Calculated properties

With DFT-LDA, we obtain for Al3As2Sb in #21 (remark: doubtful: it includes the strain energy of another functional's geometry) a ΔE vs. I-4m2 order of -0.648 meV per atom.
Calculations on InGa2N3 in #21 with DFT (PBEsol) yield a ΔE vs. I-4m2 order of 1.316 meV per atom.
Calculations on CaMgNH in #74 with r2SCAN meta-GGA yield a ΔE vs. I-4m2 order of -111.7 meV per atom.
With DFT-LDA, we obtain for Y2ScInN4 in Cmme (remark: doubtful: it includes the strain energy of another functional's geometry) a ΔE vs. I-4m2 order of -2.624 meV per atom.